Crystal, Symmetry, Case, Theory, Remark, Result
Au, "Fm-3m, no. 225", Ca_Au at the (111) intrinsic stacking fault, PBEsol on rescaled r2SCAN geometries (VASP), not checked against measurements, "E_seg at the site nearest the fault plane, negative for binding -0.039 eV"
Rh, "Fm-3m, no. 225", Sb replacing Rh at the coherent twin interface with (111) twin plane, RPBE on r2SCAN geometries, not checked against measurements, "E_seg at the site nearest the fault plane, negative for binding -0.035 eV; E_seg at the most stable site near the fault, negative for binding -0.044 eV"
one Hf atom filling a single Co vacancy 0.7 Å beneath the Si-terminated (111) facet of CoSi2, -, -, r2SCAN+rVV10 on rescaled rev-vdW-DF2 geometries, the same calculation in rev-vdW-DF2 missed its lab check on pure metals; the thin clean slab is slightly more stable with its upper planes slid; reference state: a host atom moved far off its site, segregation energy E_seg with respect to the same type of site at a depth of 3.8 Å (negative if this site is favoured) -0.92 eV
Ir, Fm-3m, Bi on Ir's site at the top of the slip by 1/6[11-2] on (111), RPBE on r2SCAN geometries, not checked against measurements, "E_seg at the site nearest the fault plane, negative for binding -0.525 eV"
Cu, Fm-3m, La on Cu's site at the top of the slip by 1/6[11-2] on (111), PBEsol on r2SCAN geometries, not checked against measurements, "E_seg at the site nearest the fault plane, negative for binding -0.308 eV"
Si, Fd-3m, "interstitial He at the intrinsic stacking fault on (111), charge 0", HSE06 on r2SCAN geometries (VASP), not checked against measurements, segregation energy at the lowest-energy site in the fault (negative = bound) -0.323 eV
GaSb, "F-43m, no. 216", "In substituting for Ga at the (110) antiphase boundary, charge 0", PBEsol on rescaled r2SCAN geometries (VASP), not checked against measurements, "E_seg at the site nearest the fault plane, negative for binding 0.052 eV; E_seg at the most stable site near the fault, negative for binding -0.004 eV"
Pt, "Fm-3m, no. 225", Ir replacing Pt at the coherent twin interface with (111) twin plane, RPBE on r2SCAN geometries, not checked against measurements, "E_seg at the site nearest the fault plane, negative for binding 0.007 eV; E_seg at the most stable site near the fault, negative for binding -0.014 eV"
SiC, "F-43m, no. 216", "B substituting for Si at the (110) antiphase boundary, after sliding sideways from the ideal structure, charge -1", HSE06 on r2SCAN geometries, not checked against measurements; the reference site may not be converged, "E_seg at the site nearest the fault plane, negative for binding -0.649 eV"
GaN, "P63mc, no. 186", "Si_N at the PSF on the (11-20) plane, with a shift of 1/2[1-101], charge -1", HSE06 on r2SCAN geometries, not checked against measurements, "E_seg at the site nearest the fault plane, negative for binding -0.503 eV"
CdS, P63mc, "Na on Cd's site at the I2 stacking fault on (0001), charge -1", HSE06 on r2SCAN geometries, not checked against measurements, "dopant segregation energy at the site closest to the fault plane, taken from the side of the polar fault with the lower dopant energy, negative values meaning segregation is favored 0.041 eV; dopant segregation energy at the most favorable site near the fault, taken from the side of the polar fault with the lower dopant energy, negative values meaning segregation is favored 0.009 eV"
Ru, "Fm-3m, no. 225", Ir_Ru at the (111) intrinsic stacking fault, PBEsol on rescaled r2SCAN geometries (VASP), not checked against measurements, "E_seg at the site nearest the fault plane, negative for binding 0.180 eV; E_seg at the most stable site near the fault, negative for binding -0.001 eV"